DFT results

formula, space group, case, method, remark, surface energy σ [J m⁻²]
MgOsO4(010) slab, "Cmmm, no. 65", 6.5 Å film, HSE12+SOC, doubtful: it includes the strain energy of another functional's geometry, 0.67